Calculated properties

C5H11NO5S (#2); HSE06; calculated lowest direct bandgap 7.07 eV; calculated band gap with SOC 6.94 eV
LaPuNIBr2 (#12); HSE06; calculated lowest direct bandgap 2.42 eV